Fe$_{Al}$ in Al$_3$Sc (Pm$\bar{3}$m, #221) was studied in PBEsol (remark: not checked against measurements), where its formation energy relative to that of Fe's most stable site (extreme Al-rich limit, where a native defect costs no energy) equals 0.68 eV, its formation energy relative to that of Fe's most stable site (extreme Sc-rich limit, where a native defect costs no energy) equals 0.00 eV and its formation energy relative to that of Fe's most stable site (chemical potentials midway between their two extremes) equals 0.00 eV.